formula; symmetry; functional; result
BaCaSi; Pnma, no. 62; r²SCAN; "rms displacement u_rms of Ba along [100] at T = 298 K 0.124 angstrom; √⟨u_b²⟩ of Ba at 298 K 0.129 angstrom; square root of the c-axis mean-square displacement (MSD) of Ba at 298 K 0.128 angstrom; rms displacement u_rms of Ca along [100] at T = 298 K 0.114 angstrom; √⟨u_b²⟩ of Ca at 298 K 0.111 angstrom; square root of the c-axis mean-square displacement (MSD) of Ca at 298 K 0.117 angstrom"
Cs4IrO4; C2/m, no. 12; r²SCAN; "rms displacement u_rms of Cs along [100] at T = 298 K 0.143 angstrom; √⟨u_b²⟩ of Cs at 298 K 0.139 angstrom; square root of the c-axis mean-square displacement (MSD) of Cs at 298 K 0.141 angstrom; rms displacement u_rms of Ir along [100] at T = 298 K 0.107 angstrom; √⟨u_b²⟩ of Ir at 298 K 0.098 angstrom; square root of the c-axis mean-square displacement (MSD) of Ir at 298 K 0.111 angstrom"
tetragonal sodium thiophosphate; -; r²SCAN; "square root of the c-axis mean-square displacement (MSD) of Na at 298 K 0.180 angstrom; rms displacement of Na perpendicular to c at 298 K 0.205 angstrom; square root of the c-axis mean-square displacement (MSD) of P at 298 K 0.118 angstrom; rms displacement of P perpendicular to c at 298 K 0.114 angstrom; square root of the c-axis mean-square displacement (MSD) of S at 298 K 0.146 angstrom; rms displacement of S perpendicular to c at 298 K 0.138 angstrom"
CrTiF6; P-1, no. 2; r2SCAN+U; "rms displacement u_rms of F along [100] at T = 298 K 0.107 angstrom; √⟨u_b²⟩ of F at 298 K 0.107 angstrom; square root of the c-axis mean-square displacement (MSD) of F at 298 K 0.106 angstrom"
LaRh2B2C; I4/mmm, no. 139; r²SCAN; "square root of the c-axis mean-square displacement (MSD) of C at 298 K 0.068 angstrom; rms displacement of C perpendicular to c at 298 K 0.082 angstrom"
potassium lanthanum hexacyanoferrate(II) (KLaFe(CN)6); P-31c, no. 163; r²SCAN; "square root of the c-axis mean-square displacement (MSD) of K at 298 K 0.223 angstrom; rms displacement of K perpendicular to c at 298 K 0.152 angstrom; square root of the c-axis mean-square displacement (MSD) of La at 298 K 0.147 angstrom; rms displacement of La perpendicular to c at 298 K 0.129 angstrom; square root of the c-axis mean-square displacement (MSD) of Fe at 298 K 0.104 angstrom; rms displacement of Fe perpendicular to c at 298 K 0.119 angstrom"
CaZrN2; R-3m, no. 166; r²SCAN; "square root of the c-axis mean-square displacement (MSD) of Ca at 298 K 0.064 angstrom; rms displacement of Ca perpendicular to c at 298 K 0.065 angstrom; square root of the c-axis mean-square displacement (MSD) of Zr at 298 K 0.060 angstrom; rms displacement of Zr perpendicular to c at 298 K 0.060 angstrom; square root of the c-axis mean-square displacement (MSD) of N at 298 K 0.065 angstrom; rms displacement of N perpendicular to c at 298 K 0.067 angstrom"
δ-strontium metasilicate; -; r²SCAN; "rms displacement u_rms of O along [100] at T = 298 K 0.100 angstrom; √⟨u_b²⟩ of O at 298 K 0.099 angstrom; square root of the c-axis mean-square displacement (MSD) of O at 298 K 0.092 angstrom"
Sr6HoSc(BO3)6; R-3, no. 148; r²SCAN; "square root of the c-axis mean-square displacement (MSD) of Sr at 298 K 0.084 angstrom; rms displacement of Sr perpendicular to c at 298 K 0.087 angstrom; square root of the c-axis mean-square displacement (MSD) of Ho at 298 K 0.068 angstrom; rms displacement of Ho perpendicular to c at 298 K 0.074 angstrom; square root of the c-axis mean-square displacement (MSD) of Sc at 298 K 0.065 angstrom; rms displacement of Sc perpendicular to c at 298 K 0.071 angstrom"
Ta3S2; Aem2, no. 39; r²SCAN; "rms displacement u_rms of Ta along [100] at T = 298 K 0.055 angstrom; √⟨u_b²⟩ of Ta at 298 K 0.058 angstrom; square root of the c-axis mean-square displacement (MSD) of Ta at 298 K 0.058 angstrom; rms displacement u_rms of S along [100] at T = 298 K 0.066 angstrom; √⟨u_b²⟩ of S at 298 K 0.069 angstrom; square root of the c-axis mean-square displacement (MSD) of S at 298 K 0.069 angstrom"
Ba3Co2RuO9; Cm, no. 8; r2SCAN+U; "rms displacement u_rms of Ru along [100] at T = 298 K 0.060 angstrom; √⟨u_b²⟩ of Ru at 298 K 0.060 angstrom; square root of the c-axis mean-square displacement (MSD) of Ru at 298 K 0.056 angstrom; rms displacement u_rms of O along [100] at T = 298 K 0.087 angstrom; √⟨u_b²⟩ of O at 298 K 0.087 angstrom; square root of the c-axis mean-square displacement (MSD) of O at 298 K 0.088 angstrom"
In2GeTe; I-42d, no. 122; r2SCAN+rVV10; "square root of the c-axis mean-square displacement (MSD) of In at 298 K 0.131 angstrom; rms displacement of In perpendicular to c at 298 K 0.132 angstrom; square root of the c-axis mean-square displacement (MSD) of Ge at 298 K 0.120 angstrom; rms displacement of Ge perpendicular to c at 298 K 0.124 angstrom; square root of the c-axis mean-square displacement (MSD) of Te at 298 K 0.118 angstrom; rms displacement of Te perpendicular to c at 298 K 0.116 angstrom"
RbGdW2O8; C2/c, no. 15; r²SCAN; "rms displacement u_rms of W along [100] at T = 298 K 0.067 angstrom; √⟨u_b²⟩ of W at 298 K 0.065 angstrom; square root of the c-axis mean-square displacement (MSD) of W at 298 K 0.065 angstrom; rms displacement u_rms of O along [100] at T = 298 K 0.092 angstrom; √⟨u_b²⟩ of O at 298 K 0.088 angstrom; square root of the c-axis mean-square displacement (MSD) of O at 298 K 0.089 angstrom"
La2MgSnO6; P21/c; r²SCAN; "rms displacement u_rms of Sn along [100] at T = 298 K 0.056 angstrom; √⟨u_b²⟩ of Sn at 298 K 0.056 angstrom; square root of the c-axis mean-square displacement (MSD) of Sn at 298 K 0.056 angstrom; rms displacement u_rms of O along [100] at T = 298 K 0.082 angstrom; √⟨u_b²⟩ of O at 298 K 0.085 angstrom; square root of the c-axis mean-square displacement (MSD) of O at 298 K 0.083 angstrom"
Na4NpO5; I4/m, no. 87; r²SCAN; "square root of the c-axis mean-square displacement (MSD) of Na at 298 K 0.091 angstrom; rms displacement of Na perpendicular to c at 298 K 0.118 angstrom; square root of the c-axis mean-square displacement (MSD) of Np at 298 K 0.058 angstrom; rms displacement of Np perpendicular to c at 298 K 0.070 angstrom; square root of the c-axis mean-square displacement (MSD) of O at 298 K 0.085 angstrom; rms displacement of O perpendicular to c at 298 K 0.090 angstrom"
Ba4Nb3O10; I4/mmm; r²SCAN; "square root of the c-axis mean-square displacement (MSD) of Ba at 298 K 0.074 angstrom; rms displacement of Ba perpendicular to c at 298 K 0.080 angstrom; square root of the c-axis mean-square displacement (MSD) of Nb at 298 K 0.056 angstrom; rms displacement of Nb perpendicular to c at 298 K 0.053 angstrom; square root of the c-axis mean-square displacement (MSD) of O at 298 K 0.078 angstrom; rms displacement of O perpendicular to c at 298 K 0.081 angstrom"
Ca3Se2S; P-3m1, no. 164; r2SCAN+rVV10; "square root of the c-axis mean-square displacement (MSD) of Ca at 298 K 0.092 angstrom; rms displacement of Ca perpendicular to c at 298 K 0.092 angstrom; square root of the c-axis mean-square displacement (MSD) of Se at 298 K 0.087 angstrom; rms displacement of Se perpendicular to c at 298 K 0.087 angstrom; square root of the c-axis mean-square displacement (MSD) of S at 298 K 0.089 angstrom; rms displacement of S perpendicular to c at 298 K 0.088 angstrom"
divanadium carbide (V2C); Pbcn, no. 60; r²SCAN; "rms displacement u_rms of V along [100] at T = 298 K 0.057 angstrom; √⟨u_b²⟩ of V at 298 K 0.056 angstrom; square root of the c-axis mean-square displacement (MSD) of V at 298 K 0.057 angstrom; rms displacement u_rms of C along [100] at T = 298 K 0.062 angstrom; √⟨u_b²⟩ of C at 298 K 0.062 angstrom; square root of the c-axis mean-square displacement (MSD) of C at 298 K 0.059 angstrom"
Ca2LuRuO6; P21/c; r²SCAN; "rms displacement u_rms of Ru along [100] at T = 298 K 0.053 angstrom; √⟨u_b²⟩ of Ru at 298 K 0.051 angstrom; square root of the c-axis mean-square displacement (MSD) of Ru at 298 K 0.053 angstrom; rms displacement u_rms of O along [100] at T = 298 K 0.082 angstrom; √⟨u_b²⟩ of O at 298 K 0.081 angstrom; square root of the c-axis mean-square displacement (MSD) of O at 298 K 0.084 angstrom"
RbAuS; Cmcm, no. 63; r2SCAN+rVV10; "rms displacement u_rms of S along [100] at T = 298 K 0.182 angstrom; √⟨u_b²⟩ of S at 298 K 0.147 angstrom; square root of the c-axis mean-square displacement (MSD) of S at 298 K 0.162 angstrom"
Gd(OH)2Cl; P21/m, no. 11; r²SCAN; "rms displacement u_rms of Gd along [100] at T = 298 K 0.081 angstrom; √⟨u_b²⟩ of Gd at 298 K 0.067 angstrom; square root of the c-axis mean-square displacement (MSD) of Gd at 298 K 0.092 angstrom; rms displacement u_rms of O along [100] at T = 298 K 0.092 angstrom; √⟨u_b²⟩ of O at 298 K 0.090 angstrom; square root of the c-axis mean-square displacement (MSD) of O at 298 K 0.094 angstrom"
CaGaIrO6; P-31c, no. 163; r²SCAN; "square root of the c-axis mean-square displacement (MSD) of O at 298 K 0.097 angstrom; rms displacement of O perpendicular to c at 298 K 0.092 angstrom"
BaSrMg2F8; I-4; r²SCAN; "square root of the c-axis mean-square displacement (MSD) of Ba at 298 K 0.094 angstrom; rms displacement of Ba perpendicular to c at 298 K 0.112 angstrom; square root of the c-axis mean-square displacement (MSD) of Sr at 298 K 0.097 angstrom; rms displacement of Sr perpendicular to c at 298 K 0.115 angstrom; square root of the c-axis mean-square displacement (MSD) of Mg at 298 K 0.148 angstrom; rms displacement of Mg perpendicular to c at 298 K 0.112 angstrom"
α-samarium metaborate; -; r²SCAN; "rms displacement u_rms of Sm along [100] at T = 298 K 0.068 angstrom; √⟨u_b²⟩ of Sm at 298 K 0.066 angstrom; square root of the c-axis mean-square displacement (MSD) of Sm at 298 K 0.070 angstrom; rms displacement u_rms of B along [100] at T = 298 K 0.072 angstrom; √⟨u_b²⟩ of B at 298 K 0.068 angstrom; square root of the c-axis mean-square displacement (MSD) of B at 298 K 0.079 angstrom"